Calculated properties

Mo2Re2N in #166 by r²SCAN+rVV10 -> magnetization M 0.00 Bohr magnetons per atom
FeAu2RhO4 in #10 by r²SCAN+U -> magnetization M 0.00 Bohr magnetons per atom
ZrSe2 in Fd-3m by r²SCAN+rVV10 -> magnetization M 0.00 Bohr magnetons per atom
AgGaAl in P3m1 by r2SCAN meta-GGA -> magnetization M 0.00 Bohr magnetons per atom
Hf2Al4C5 in #166 by r²SCAN+D4 -> magnetization M 0.00 Bohr magnetons per atom
W2MoO9 in #3 by HSE06 hybrid DFT -> magnetization M 0.00 Bohr magnetons per atom
TbReCo in #63 by r2SCAN meta-GGA (remark: 4f moments left out; the magnetic order is undecided) -> magnetization M 0.03 Bohr magnetons per atom
BaZnGa in #187 by r2SCAN meta-GGA (remark: the magnetic order is undecided) -> magnetization M 0.07 Bohr magnetons per atom
LiCaAsO4 in #159 by r2SCAN meta-GGA -> magnetization M 0.00 Bohr magnetons per atom
MgSi2C2 in #194 by HSE06 hybrid DFT -> magnetization M 0.00 Bohr magnetons per atom
Na3Sm4BiRh5Ta3O24 in #11 by r2SCAN meta-GGA (remark: 4f moments left out) -> magnetization M 0.00 Bohr magnetons per atom
Mg3Rh4Al in #229 by DFT (PBEsol) -> magnetization M 0.00 Bohr magnetons per atom
MnGaO3 in #51 by HSE06 hybrid DFT -> magnetization M 0.00 Bohr magnetons per atom
laitakarite (Bi4Se2S) by optB86b-vdW -> magnetization M 0.00 Bohr magnetons per atom
TiV5B8 in P-4m2 by r2SCAN meta-GGA -> magnetization M 0.00 Bohr magnetons per atom
Nb5S4 in #87 by r2SCAN meta-GGA -> magnetization M 0.00 Bohr magnetons per atom
Fe6Al8Si3Te8 in #13 by r2SCAN meta-GGA -> magnetization M 0.00 Bohr magnetons per atom
ScAl14N15 in #36 by r2SCAN meta-GGA -> magnetization M 0.00 Bohr magnetons per atom
Ta3AuAl2C in #227 by r2SCAN meta-GGA -> magnetization M 0.00 Bohr magnetons per atom
CaSc3O3N in #221 by r2SCAN meta-GGA -> magnetization M 0.00 Bohr magnetons per atom
SrO2 in Pa-3 by r2SCAN meta-GGA -> magnetization M 0.00 Bohr magnetons per atom
GeBrF in #33 by r2SCAN meta-GGA -> magnetization M 0.00 Bohr magnetons per atom
Re3Ir in #194 by r2SCAN meta-GGA -> magnetization M 0.00 Bohr magnetons per atom
AcN in #160 by optB86b-vdW -> magnetization M 0.00 Bohr magnetons per atom
CdZnAs4 in Cc by r2SCAN meta-GGA -> magnetization M 0.00 Bohr magnetons per atom
Ba2Pt5Hg in #10 by r2SCAN meta-GGA -> magnetization M 0.00 Bohr magnetons per atom
Tb2Ir2Ge in C2/c by r2SCAN meta-GGA (remark: 4f moments left out) -> magnetization M 0.00 Bohr magnetons per atom
Ba2SrWO6 in R-3 by HSE06 hybrid DFT -> magnetization M 0.00 Bohr magnetons per atom
Ge31Si in #111 by r2SCAN meta-GGA -> magnetization M 0.00 Bohr magnetons per atom
LaBi2 in #139 by r²SCAN+rVV10 -> magnetization M 0.00 Bohr magnetons per atom
Y3BiMgSe3 in Pm-3m by DFT (PBEsol) -> magnetization M 0.00 Bohr magnetons per atom
WRu2Zn in #225 by HSE06 hybrid DFT -> magnetization M 0.00 Bohr magnetons per atom